According to GW (G0W0 from r2SCAN), Mg2NF (I41/amd) has a calculated smallest direct band-gap energy Eg,dir of 4.73 eV, a quasiparticle renormalization factor Z at the VBM of 0.78 and a QP renormalization factor Z_CBM of 0.84.